Computed values

compound, symmetry, case, method, remark, result
an extra Li atom in amorphous La2Si2O7, -, "charge +1, mean over cells", HSE06 on r²SCAN geometries, not checked against measurements; a learned potential made the glass, "effective migration barrier over 10 Å, measured from the lowest site 1.38 eV"
wurtzite GaN with Lu on 8.33% of the cation sites, -, "stress-free, one quasi-random Ga44Lu4N48 cell", r2SCAN, the same calculation in r2SCAN+rVV10 missed its lab check, "ordinary component of the high-frequency dielectric tensor, E ⊥ c 5.51; electronic contribution-only relative permittivity ε∞,33, 3 ∥ c 5.68"
"loss of one H atom from adsorbed BH₂OH to the Ru(0001) surface, leaving BHOH* and H*", -, -, rev-vdW-DF2, -, B-H bond length in the transition state (breaking bond) 1.77 Å; magnitude of the imaginary frequency at the transition state in the rigid-slab approximation 277 cm-1; transition-state net Bader charge of the adsorbate -0.15 e
the reaction CH3NC(CH3)NCH* → CH3NC(CH3)NC* + H* on Cu(111), -, -, harmonic transition-state theory on RPBE//rev-vdW-DF2, -, "log10 of the forward rate constant in s⁻¹ at 200 °C 6.5; log10 of the forward rate constant in s⁻¹ at 300 °C 7.8; log10 of the forward rate constant in s⁻¹ at 400 °C 8.7; lg(k_rev/s⁻¹) at 300 °C, site-normalised, unit coverages 6.4"
single Au adatom at a B-type step on Au(111), -, -, RPBE, -, "step attachment energy at the ascending step edge, relative to the terrace (negative if bound to the step) -0.406 eV"
the reaction Si2H6* → 2 SiH3* on Si-terminated TaSi2(10-12), -, -, harmonic transition-state theory on r²SCAN+rVV10//rev-vdW-DF2, "the same calculation in rev-vdW-DF2 missed its lab check on barriers; an adsorbate has partly split; it probably has a faster way to split; no saddle, as the path falls straight to the products", log10 of the forward rate constant in s⁻¹ at 200 °C 10.7; log10 of the forward rate constant in s⁻¹ at 300 °C 11.0; log10 of the forward rate constant in s⁻¹ at 400 °C 11.2
gas-phase dissociative electron attachment e⁻ + SnMe2(OH)2 → SnMe(OH)2 + CH3⁻, -, -, CCSD(T)//ωB97X-D3(BJ), not checked against measurements, thermodynamic threshold (T = 0 K) 2.90 eV
amorphous In-Ga-Zn-O (In:Ga:Zn = 2:1:1), -, "In atom (bonded to 6 O; to 5 O without the defect; 2.75 Å from the defect) at interstitial H (charge +1; as a hydroxyl; nearest metals In at 2.6 Å, In at 2.8 Å, In at 2.8 Å, In at 3.0 Å and Ga at 3.1 Å)", LAK on r²SCAN geometries, "such values missed their lab check, which had only other elements; a learned potential made the glass; the sign means little, as η is near 1", ¹¹⁵In C_Q 304 MHz
YNiGe₂, Cmcm, "r2SCAN-relaxed structure, a < c < b", PBEsol + Boltzmann transport with a constant relaxation time, the same calculation in r2SCAN missed its lab check on Hall coefficients for a constant mean free path; a component's sign depends on the scattering that is assumed, weak-field ordinary Hall coefficient at 295 K with the magnetic field along the a axis 4.93 ×10⁻¹⁰ m³/C; initial slope dρ_H/dB of the ordinary Hall resistivity for B ∥ b at 295 K (negative if electron-like) -0.086 ×10⁻¹⁰ m³/C; weak-field ordinary Hall constant at 295 K for a c-axis field (positive if hole-like) 1.35 ×10⁻¹⁰ m³/C; direction-averaged ordinary low-field Hall coefficient RH at 295 K (negative for electrons) 2.06 ×10⁻¹⁰ m³/C
an isolated pair of neutral Zr and Tl atoms, -, "lowest electronic state found, classical scattering by the repulsive part of the potential, by centre-of-mass energy", scalar-relativistic PBE0, not checked against measurements, cross section for momentum transfer at an energy of 100 eV 5.61 Å²; cross section for momentum transfer at an energy of 300 eV 3.56 Å²; cross section for momentum transfer at an energy of 1000 eV 2.05 Å²; cross section for momentum transfer at an energy of 3000 eV 1.13 Å²
CH₃C(CH₃)NH(ads) on Rh(111), -, -, r²SCAN+rVV10//rev-vdW-DF2, the same calculation in rev-vdW-DF2 missed its lab check; the slab's lower magnetic state isn't used, "chemisorption or physisorption energy (negative if bound) -1.89 eV; formation energy relative to CH₄(g), NH₃(g) and H₂(g) 1.63 eV"
N(CH₃)₂* + CH₃OH* → HN(CH₃)₂* + CH₃O* on Mo(110), -, -, rev-vdW-DF2, -, "O-H bond length in the transition state (breaking bond) 0.99 Å; dTS(N-H), forming bond 2.16 Å; magnitude of the imaginary frequency at the transition state in the rigid-slab approximation 100 cm-1; transition-state net Bader charge of the adsorbate -0.55 e; ΔZPE‡ (forward) 0.00 eV"
dehydrated amorphous SiO₂ surface exposing strained silicon atoms and bearing 1.4 free OH groups per square nanometer, -, "Hf atom (bonded to 4 N, and to O of the surface) of intact adsorbed Hf(NEtMe)4, θ = 0.69 nm⁻²", HSE06 ΔSCF on r²SCAN+rVV10 geometries, "not checked against measurements; one small patch, and a learned potential made the glass; the surface is metastable, as it has a lower form; at best metastable, as a reacted form is lower; less sure for a transition metal in a compound", shift in Hf 4f7/2 binding energy from that of Hf with 4 N nearest neighbours in Hf(NEtMe)4 vapour 1.49 eV
amorphous InGaZnO4, -, "O atom (neighbours Ga at 1.85 Å (which has 4 O), Zn at 2.05 Å (4 O), Zn at 2.13 Å (5 O), In at 2.15 Å (5 O); 3.01 Å from the defect) at an O vacancy (charge 0; the missing O was bonded to 1 In, 1 Ga and 1 Zn; nearest metals Ga at 1.8 Å, In at 2.1 Å, Zn at 2.4 Å, Ga at 2.8 Å and Ga at 3.2 Å)", r²SCAN with a full core hole, such values missed their lab check; a learned potential made the glass; it may ionize in a larger cell, O K-edge XAS onset shift vs. the same atom in the defect-free structure -0.04 eV; centre-of-gravity shift of the O K-edge absorption spectrum with respect to the same atom in the defect-free cell 0.00 eV
a-Si₃N₄ slab terminated by NH₂ (4.3 nm⁻²) and NH (4.3 nm⁻²), -, "reaction N-H* + MoCl5 → N-MoCl4* + HCl at a full inhibitor layer of methanesulfonic acid (bound by MeSO3H + NH2* → CH3SO3* + NH3; 3.4 per nm²), less one molecule per cell,, simulation cell cross-section 1.16 nm²", HSE06-D3(BJ)//r²SCAN+rVV10, not checked against measurements; its edge-sharing tetrahedra may be unusually reactive; one patch of a glass that a learned potential made; the slab has a lower form, "energy of the transition state with respect to the separated reactants -0.69 eV; ΔE‡ (from the adsorbed state) 0.50 eV; increase in TS energy caused by the inhibitor, relative to the uninhibited surface, each at its best site 0.57 eV; final-state energy with products adsorbed, relative to reactants at infinite separation -1.21 eV; ΔE_rxn (separated reactants → separated products) 0.10 eV"
adlayer of CN on Al-terminated γ-TiAl(110), -, cell cross-section 1.37 nm^2, RPBE//rev-vdW-DF2, not checked against measurements; the surface itself rearranges; lies above a mixture of thinner and denser layers in rev-vdW-DF2, "Ē_f per adsorbate (θ = 5.8 nm⁻², zero of energy: CH₄(g), NH₃(g), H₂(g)) 2.21 eV; Ē_f per adsorbate (θ = 7.3 nm⁻², zero of energy: CH₄(g), NH₃(g), H₂(g)) 2.25 eV"
reaction (Cp)* → CHCHCHCHCH* on Si-terminated C49-TiSi2(021) (axes a < c < b), -, -, harmonic transition-state theory on r²SCAN+rVV10//rev-vdW-DF2, the same calculation in rev-vdW-DF2 missed its lab check on barriers, "log10 of the forward rate constant in s⁻¹ at 200 °C 4.1; log10 of the forward rate constant in s⁻¹ at 300 °C 5.5; log10 of the forward rate constant in s⁻¹ at 400 °C 6.5; 300 °C reverse rate constant, log10(k/s⁻¹) 4.5"
"Si–N bond scission in aqueous Si(CH₂SiH₃)(OH)₂-NHSiH₃, a molecular model of SiCN, by H2O with the aid of H₃PO₄", -, "plus 3 explicit H2O, etchant conc. 1 M, proceeding associatively", LC-ωPBE-D3(BJ)/SMD//B3LYP-D4, "this method missed its lab check; in ωB97M-V/SMD it lies below a neighboring minimum, so is no barrier from that side", Gibbs energy ΔG of transition state 2 (transfer of hydrogen) relative to the infinitely separated reactants at 25 °C 24.7 kJ/mol
CoCl(CO)₂(g) dissociating to CoCl(CO)(g) and CO(g), -, -, CCSD(T)//ωB97X-D3(BJ), not checked against measurements, "bond strength (BDE, 0 K) 0.96 eV"
bixbyite In₂O₃, Ia-3, "interstitial B, 1E20 defects/cc, defect charge +3, free-carrier scattering off", PBEsol (partly with r²SCAN force constants) + T-matrix and Boltzmann transport, the same calculation in r2SCAN missed its lab check on dopants that give free carriers; the defect's scattering is probably a little low, average rate of phonon scattering by defects at 0.5 THz 0.23 ns⁻¹; average rate of phonon scattering by defects at 1 THz 4.0 ns⁻¹; average rate of phonon scattering by defects at 1.5 THz 24 ns⁻¹; average rate of phonon scattering by defects at 2 THz 82 ns⁻¹; average rate of phonon scattering by defects at 3 THz 140 ns⁻¹; average rate of phonon scattering by defects at 4 THz 130 ns⁻¹
the gas-phase reaction CoCp2 + Si(OH)(NH2)3 → Co(OSi(NH2)3)Cp + CpH, -, second reactant: a molecular model of a silanol on nitride; surface modeled: silicon nitride, transition-state theory with Eckart tunneling on PW6B95-D3(BJ)//ωB97X-D3(BJ), "not checked against measurements; another of the model's groups binds in the highest saddle, which may lie too low; needs a change of spin, so may be far slower", log10 of the high-pressure-limit rate constant (cm³ molecule⁻¹ s⁻¹) at 100 °C on the quartet surface -22.8; log10 of the high-pressure-limit rate constant (cm³ molecule⁻¹ s⁻¹) at 200 °C on the quartet surface -21.2; log10 of the high-pressure-limit rate constant (cm³ molecule⁻¹ s⁻¹) at 300 °C on the quartet surface -20.1; log10 of the high-pressure-limit rate constant (cm³ molecule⁻¹ s⁻¹) at 400 °C on the quartet surface -19.3
single Pt-for-Ni substitution 1.4 Å under the terminating Al plane of NiAl(100), -, -, rev-vdW-DF2, -, Pt z-coordinate relative to the top atoms of the clean slab (positive towards vacuum) -0.90 Å; displacement Δr of Pt from its nominal lattice site 0.46 Å; nearest-neighbor Pt–Al distance 2.49 Å; nearest-neighbor Pt–Ni distance 2.90 Å; Bader charge of the platinum atom -2.71 e; maximum relaxation distance of any host atom 0.27 Å
gaseous MoCl(PMe3), -, name: chloro(trimethylphosphine)molybdenum, binary-encounter-Bethe (BEB) theory on Hartree-Fock orbitals with an ωB97M-V threshold, not checked against measurements; Hartree-Fock's electronic state may differ from DFT's, "σ_ion (total, electron impact, 50 eV) 20.2 Å²; σ_ion (total, electron impact, 70 eV) 21.0 Å²; σ_ion (total, electron impact, 100 eV) 20.1 Å²; σ_ion (total, electron impact, 200 eV) 15.6 Å²; σ_ion (total, electron impact, 500 eV) 9.02 Å²; σ_ion (total, electron impact, 1000 eV) 5.43 Å²"
interstitial F in amorphous In-Ga oxide (In:Ga = 2:1), -, "charge -1, as a fluoride ion, with F bonded to Ga at 1.93 Å, In at 2.18 Å, In at 2.48 Å", r2SCAN, a learned potential made the glass, harmonic frequency of the defect's highest localized mode with the host clamped 485 cm-1; net charge on that F (Bader partitioning) -0.80 e
H/Ge(001)-(2×1) with ε∥ = −3.0%, -, "reaction H* + H* → H2(g) (recombinative desorption) with one atom from each of two neighbouring top atoms that aren't dimerised (GeH-H and GeH-H), periodic surface cell, 2.41 nm²", r²SCAN+rVV10, -, "d(H–H) at the TS (bond formed) 0.77 Å; transition-state interatomic distance of the Ge–H bond broken in the reaction, smaller of two values 2.56 Å; R(Ge-H) in the transition-state geometry, longer of the two bonds broken 2.56 Å; minimum possible magnitude of the imaginary frequency at the saddle point 379 cm-1"
HfIr3, Pm-3m, -, r²SCAN + Boltzmann transport, this method missed its lab check, "λ_mfp at 295 K, from ρλ/ρe-ph 8.02 nm; electronic mean free path at 295 K, weighted by contribution to the current 10.2 nm"
gas-phase reaction cyclo[C(CH3)(SiH3)CHCHCHCH] → cyclo[CH(CH3)CHCHCHCH] + SiH2, -, -, ωB97M(2)//PBE0-D3(BJ), not checked against measurements, reaction enthalpy at 298 K 244.3 kJ/mol
conversion of aqueous [Cr(HO₂)(H₂O)₅]²⁺ to [Cr(HO₂)₂(H₂O)₄]⁺ by uptake of HO₂⁻ and loss of H₂O, -, "ligand, in any protonation state: peroxide", PBE0-D3(BJ)/SMD//B3LYP-D4 with 12 explicit outer waters, the same calculation in ωB97M-V/SMD missed its lab check; the method's mean absolute error on like measurements is 2.2 log units, log10 K_assoc at T = 25 °C 6.0
formation of [SnCl₅(H₂O)]⁻ from [SnCl₄(H₂O)₂] and Cl⁻ in water with release of H₂O, -, -, ωB97M-V/SMD//B3LYP-D4 with 12 explicit outer waters plus a DLPNO-CCSD(T) correction found without them, the same calculation in ωB97M-V/SMD missed its lab check; the method's mean absolute error on like measurements is 2.3 log units, log10 K_assoc at T = 25 °C -2.7
Si vacancy near the interface of coherently strained Si₀.₅Ge₀.₅ on a Si(001) substrate, -, "site with 4 bonded Si neighbours, 2.0 Å into Si from interface 1", HISS, one site in one model; a metastable level in HSE06; a nearby site is lower; a lower state of another sort isn't counted; the same calculation in HSE06 missed its lab check, (0/-1) charge transition level above the VBM of Si₀.₅Ge₀.₅ 0.36 eV; (-1/-2) charge transition level above the VBM of Si₀.₅Ge₀.₅ 0.52 eV
Si₂N₂O in the amorphous state, -, "one H2 molecule, deepest energy well in a single cell, centered 2.46 Å from the closest atom of the undisturbed matrix, with a closest contact of 2.21 Å between H and O", PBE0-D3(BJ) on r²SCAN+rVV10 geometries, not checked against measurements; a learned potential made the glass, "solution energy (relative to the free gas, negative if bound) -0.02 eV"
BaTiO₃, P4mm, "tetragonal perovskite structure, in tension along [100], other stresses relaxed", r2SCAN, "in r2SCAN the structure is unstable, or nearly so, even before it's strained", E_strain at tensile strain ε = 1% 0.9 meV/atom; E_strain at tensile strain ε = 2.5% 5.3 meV/atom; E_strain at tensile strain ε = 5% 19.8 meV/atom; E_strain at tensile strain ε = 7.5% 41.7 meV/atom; E_strain at tensile strain ε = 10% 69.3 meV/atom; E_strain at tensile strain ε = 12.5% 101.3 meV/atom